Computed values

formula & case & method & remark & shortest O–Al interatomic distance involving the solute [Å] & shortest O–Sc interatomic distance involving the solute [Å] & Bader charge of the oxygen solute [e] & O solute Voronoi volume [Å³] \\
\hline
interstitial O at the coincidence interface of Al3Sc(111) with N-terminated wurtzite AlN(000-1) & most stable site, one solute atom per 1.16 nm², matched at 4:13 surface cells, rotated by 13.9°, AlN strained by 3.2% and 3.2% & DFT-r2SCAN & an idealized interface, with no sites tried inside the AlN & 1.84 & 2.12 & -1.70 & 11.7 \\